- gas-phase dissociative electron attachment e⁻ + EtSH → CH3CH2S⁻ + H, parent molecule: ethanethiol: ωB97M-V//ωB97X-D3(BJ) (remark: not checked against measurements) thermochemical threshold energy at 0 K 1.80 eV
- sphalerite-type Ga0.75Sc0.25N with Lu occupying 2.08% of the cation sublattice, fully relaxed, single Ga35Sc12LuN48 SQS: HSE06 on r2SCAN+rVV10 geometries (remark: not checked against measurements) highest filled level relative to the wurtzite phase's (aligned at the anions) -0.14 eV, lowest empty level relative to the wurtzite phase's (aligned at the anions) -0.20 eV
- low-density non-crystalline InGaZnO4 (mass density 4.75 g/cm³), O atom (bonded to 2 In, 1 Ga and 1 Zn; 3.10 Å from the defect) at an O vacancy holding one H (charge +1; as H on metal; the missing O was bonded to 2 Ga and 1 Zn; nearest metals Zn at 2.0 Å, Ga at 2.5 Å, Ga at 3.3 Å, In at 3.6 Å and In at 3.7 Å): r2SCAN (remark: such values missed their lab check; a learned potential made the glass; includes a lasting rearrangement of the glass; the sign means little, as η is near 1) quadrupole coupling C_Q of ¹⁷O 3.32 MHz, field-gradient asymmetry η 0.96
- the reaction cyclo[C(CH2CH3)(SiCl2)CHCHCHCH]* → cyclo[C(CH2CH3)(SiCl)CHCHCHCH]* + Cl* on Si-terminated IrSi(011) (axes b < a < c): harmonic transition-state theory on rev-vdW-DF2 (remark: this method missed its lab check on barriers) log10 of the forward rate constant in s⁻¹ (200 °C) 8.8, log10 of the forward rate constant in s⁻¹ (300 °C) 9.6, log10 of the forward rate constant in s⁻¹ (400 °C) 10.1, log10 of the backward rate constant in s⁻¹ (300 °C, per site at unit coverages) 8.6
- hydroxylated monoclinic ZrO2(-111), with 4.5 bridging OH per nm², carrying the product of Mo(CO)6 → Mo(CO)5* + CO, reaction Mo(CO)5* + H2 → Mo(CO)5(H2) (which leaves the surface), A = 1.33 nm² per cell: HSE06-D3(BJ)//r2SCAN+rVV10 (remark: not checked against measurements) activation barrier (from the adsorbed state) 1.05 eV, transition-state energy (relative to the separated reactants) 0.83 eV, reaction energy (from the separated reactants to the adsorbed products) 0.50 eV, reaction energy (from the separated reactants to the separated products) 1.32 eV, desorption energy of the gaseous product 0.81 eV
- reaction CH3CH2CH2CH* → CH3CH2CH2C* + H* on Si-terminated ZrSi2(021) (axes c < a < b): harmonic transition-state theory on RPBE//rev-vdW-DF2 log10 of the forward rate constant in s⁻¹ (200 °C) 5.3, log10 of the forward rate constant in s⁻¹ (300 °C) 6.7, log10 of the forward rate constant in s⁻¹ (400 °C) 7.6, log10 of the backward rate constant in s⁻¹ (300 °C, per site at unit coverages) 3.4
- adsorbate-free (0001) surface of the α polymorph of Al2O3, band of the Al-O stretch of O bonded to two Al and Hf (mixed with the skeletal bend at Al bonded to six O; one mode per cell) at the reacting site after the step HfCl4 → HfCl3* + Cl*, in-plane cell area of 1.4 nm²: PBEsol (remark: the product may have lower forms) mean length of the stretching bonds 1.788 Å
- ditantalum nitride (space group P-3m1, #164), randomly distributed substitutional H on N sites, 12.1 defects per 100 lattice sites, i.e. 36% of the N sublattice, static lattice, directionally averaged: PBEsol + Kubo-Greenwood (remark: not checked against measurements; a cell changed shape, which a film might not allow) residual resistivity 124 μΩ cm, residual resistivity per defect concentration 10 μΩ cm per % of sites
- coherently strained Ag on Rh(111), film thickness of 2 monolayers: r2SCAN+rVV10 (remark: the slab's magnetism may be an artefact) work function 4.78 eV, shortest distance from the first layer to substrate Rh 2.84 Å, Bader charge per atom of the first layer 0.04 e, magnitude of the top layer's Hirshfeld spin moment per atom 0.00 μB, top layer's d-band centre relative to the Fermi level -4.66 eV
- α-cristobalite SiO2(101) with single silanols (one OH per surface Si) at 4.9 per nm², reaction O-AlEt2* + H2O + H2O → O-AlEt(OH)* + C2H6 + H2O (co-reactant's ligand exchange; following O-H* + AlEt3 → O-AlEt2* + C2H6; the grafted Al is bonded to one O and one OH of the surface), A = 1.63 nm² per surface cell: rev-vdW-DF2//r2SCAN+rVV10 (remark: r2SCAN+rVV10 missed its lab check on barriers) activation barrier (from the adsorbed state) 0.64 eV, transition-state energy (relative to the separated reactants) -0.79 eV, reverse barrier (from the adsorbed products) 2.22 eV, overall barrier (largest rise from any state to a later one, desorption included) 1.12 eV
- H_i near the SiO2/Si-strained Si0.75Ge0.25(110) interface, 0.6 Å into the Si0.75Ge0.25 from interface 2, bonded to 1 O at charge +1, bonded to 1 Si at charge -1: r2SCAN (remark: one site in one model; shallow levels aren't counted; its depth differs with its charge) stable charge with the Fermi level at the VBM of Si0.75Ge0.25 1 e, stable charge with the Fermi level at the CBM of Si0.75Ge0.25 -1 e
- neutral Y atom interacting with a neutral Tc atom in vacuum, lowest-lying state found, central collision (b = 0), energy in the centre-of-mass frame: scalar-relativistic CCSD(T) (remark: not checked against measurements) distance of closest approach (at 10 eV) 1.533 Å, distance of closest approach (at 30 eV) 1.356 Å, distance of closest approach (at 100 eV) 1.124 Å, distance of closest approach (at 300 eV) 0.905 Å, distance of closest approach (at 3000 eV) 0.4703 Å
- tetragonal (P42/nmc) ZrO2 with Bi on 18.8% of the cation sites and compensating vacancies on 4.69% of the O sites, stress-free, one quasi-random Zr26Bi6O61 cell: r2SCAN+rVV10 (remark: not checked against measurements; the cell is held, and may deform if free) mean optical permittivity 5.38
- the gas-phase reaction SiHMe3 + H2O → SiMe3(OH) + H2: PBE0-D3(BJ) (remark: not checked against measurements; the barrier from the reactants' complex may be much higher) activation enthalpy at 298 K (one step, from separated reactants) 146.3 kJ/mol, activation entropy at 298 K and 1 bar (one step, from separated reactants) -141 J/(mol K)
- gas-phase reaction Si(CH3)3(OCH3) + Si(OH)2(OSiH3)2 → Si(CH3)3(OSi(OH)(OSiH3)2) + CH3OH, second reactant: a molecular model of a geminal silanol; surface modeled: silica: transition-state theory with Eckart tunneling on PBE0-D3(BJ)//ωB97X-D3(BJ) (remark: not checked against measurements) log10 of the rate constant in cm³ molecule⁻¹ s⁻¹ (100 °C, high-pressure limit) -30.0, log10 of the rate constant in cm³ molecule⁻¹ s⁻¹ (200 °C, high-pressure limit) -27.3, log10 of the rate constant in cm³ molecule⁻¹ s⁻¹ (300 °C, high-pressure limit) -25.5, log10 of the rate constant in cm³ molecule⁻¹ s⁻¹ (400 °C, high-pressure limit) -24.2
- Si-Ge bond-breaking step in wet etching of SiGe (modeled by the Si(GeH3)(OH)2-GeH3 cluster) by liquid water, associative reaction in pure water with 3 more waters included explicitly: DLPNO-CCSD(T)/CBS//B3LYP-D4 plus ωB97M-V/SMD solvation (remark: this method missed its lab check; the change with temperature is unreliable; ωB97M-V's barriers for Ge and SiGe are far above those from measured etch rates) log10 of the Eyring rate per bond in s⁻¹ (80 °C, in pure water) -1.6, log10 of the Eyring rate per bond in s⁻¹ (160 °C, in pure water) -0.7
- polar o-ZrO2 co-doped on the cation sublattice with La (6.25%) and Nb (6.25%), (001) film, ε_xx = ε_yy = 0%, single SQS cell (Zr28La2Nb2O64): PBEsol (remark: not checked against measurements) mean static permittivity (at fixed strain) 29.3, static permittivity normal to the film (at fixed strain) 31.2, mean optical permittivity 5.60, static permittivity along the long axis a (at fixed strain) 24.4, static permittivity along b (at fixed strain) 32.2, static permittivity along the polar axis c (at fixed strain) 31.2
- Si2N2O (space group Cmc21), O on N's site next to interstitial H, charge 0, atom: Si with 1 H at 1.46 Å, 1 O at 1.62 Å and 2 N at 1.74 Å, 1.5 Å from the defect: HSE06 ΔSCF on r2SCAN geometries (remark: such values missed their lab check; the frozen core may make Si's shifts 10 to 20% too large) core-level Si 2p binding-energy shift (relative to the perfect crystal) -0.56 eV
- ordered Hf0.5Zr0.5O2 (space group P-1, #2), Ga incorporated on the Zr sublattice (GaZr), ordered alloy: DD-RSH-CAM distance from the Ga atom to its nearest neighbour, O (charge -3) 2.08 Å, displacement of the Ga atom from the lattice site (charge -3) 0.18 Å
- hydrolytic cleavage of the silicon–carbon bond in SiF3-CH(SiH3)2 (a molecular model for SiC or SiCO) by liquid water, pure water, 3 explicit water molecules added, associative alternative to the lowest pathway identified: ωB97M-V/SMD//B3LYP-D4 (remark: this method missed its lab check) Gibbs energy barrier at 25 °C (largest rise from the reactants or any minimum reached first) 152.6 kJ/mol
- gaseous TiCl4(PMe3), name: tetrachloro(trimethylphosphine)titanium: binary-encounter-Bethe (BEB) theory on Hartree-Fock orbitals with an ωB97M-V threshold (remark: not checked against measurements; Hartree-Fock's electronic state may differ from DFT's) total electron-impact ionization cross section at 10 eV 0.132 Å², total electron-impact ionization cross section at 12 eV 0.556 Å², total electron-impact ionization cross section at 15 eV 2.85 Å², total electron-impact ionization cross section at 20 eV 9.12 Å², total electron-impact ionization cross section at 30 eV 17.9 Å², total electron-impact ionization cross section at 50 eV 25.1 Å²
- aqueous cleavage of the Hf-O bond of HfF3-OSi(OH)3 (a cluster model of a silicate of Hf) by water, +3 explicit H2O, pure H2O, hydrolysis: r2SCAN-D4/SMD//B3LYP-D4 (remark: this method missed its lab check; no saddle was found, so a constrained structure stands in for it; includes the metal's uptake of water; the metal may hold too few waters; forms with a further bridge, which can be much lower, were left out) Gibbs energy of the transition state relative to the separated reactants (Hf-O breaks, 25 °C) -27.6 kJ/mol
- HfO2 in the centrosymmetric, antipolar orthorhombic Pbca structure, epitaxially strained to the (001) plane of the polar phase at +3% biaxial strain, in its own lowest-energy orientation: r2SCAN+rVV10 volume per cation site 33.94 Å³, mean in-plane stress (positive if tensile) 12.0 GPa
- Al2Sc (space group Fd-3m, #227), aluminum-on-scandium-site plus scandium monovacancy pair: r2SCAN (remark: not checked against measurements) binding energy (positive if they attract) (Sc vacancy and Al on Sc's site) -0.07 eV
- h-boron nitride, C interstitial (C(i)): G0W0@r2SCAN + r2SCAN+rVV10 relaxation energies (remark: a lower state may be missing; the host's gap may be too narrow; not converged with the cell's size; not checked against measurements) transition level above valence band (+1/0) 1.91 eV, transition level above valence band (0/-1) 2.50 eV, transition level above valence band (-1/-2) 4.18 eV
- near-interface C dangling bond (three C–Si back bonds) in polar-face 4H-SiC/SiO2 after H addition, 1.0 Å deep in 4H-SiC, interface 2, C-face (000-1) 4H-SiC/SiO2: HSE06 (remark: one site in one model; a lower structure may be missing; this method missed its lab check) binding energy (positive if bound) relative to a free H atom (charge 0 before and after) 4.45 eV, binding energy (positive if bound) relative to a free H atom (Fermi level at the VBM of 4H-SiC) 4.45 eV, binding energy (positive if bound) relative to a free H atom (Fermi level at mid-gap of 4H-SiC) 4.45 eV, binding energy (positive if bound) relative to a free H atom (Fermi level at the CBM of 4H-SiC) 3.08 eV
- Ag_Al defect 2.1 Å beneath the Al/Ni-terminated (110) surface of NiAl: r2SCAN+rVV10 on rescaled rev-vdW-DF2 geometries (remark: the same calculation in rev-vdW-DF2 missed its lab check on pure metals) substitution energy (Ag taken from solid Ag, Al returned to solid Al) 2.19 eV, segregation energy (from the like site 4.2 Å deep, negative if this site is favored) 0.28 eV
- clean W(110) surface, MoO2Cl2 adsorbed on a full inhibitor layer of pyridine (bound by pyridine → C5H4N* + ½ H2; 4.7 per nm²), A = 1.48 nm² per cell: r2SCAN+rVV10 (remark: not checked against measurements; it binds more strongly between the inhibitors; the adsorbed precursor is ionized, so this holds only at about one per cell) molecular adsorption energy (negative if bound) -1.01 eV
- the gas-phase dissociative ionization e⁻ + Si(OtBu) → Si + OtBu⁺ (rearranged) + 2 e⁻: CCSD(T)//ωB97X-D3(BJ) (remark: not checked against measurements) thermochemical threshold energy at 0 K 10.55 eV
- vicinal 4H-SiC(0001) surface with bilayer steps and H termination, reaction SiHCl(g) + H* → SiH2Cl* (insertion in a surface bond) at a surface C atom at a step's edge, A = 2.62 nm² per surface cell: r2SCAN+rVV10 zero-point correction to the activation barrier (from the adsorbed state) -0.08 eV, zero-point correction to the transition-state energy (relative to the separated reactants) -0.04 eV, zero-point correction to the adsorption energy before reaction 0.04 eV, zero-point correction to the reaction energy (from the separated reactants to the product) 0.07 eV
- gas-phase dissociation SiH2(nPr)⁺ → SiH(nPr) + H⁺: ωB97M-V//ωB97X-D3(BJ) (remark: not checked against measurements) dissociation energy at 0 K 9.40 eV
- gas-phase dissociative ionization e⁻ + Ir(allyl)(CO) → Ir(allyl)⁺ + CO + 2 e⁻: r2SCAN-D4//ωB97X-D3(BJ) (remark: not checked against measurements) thermochemical threshold energy at 0 K 9.94 eV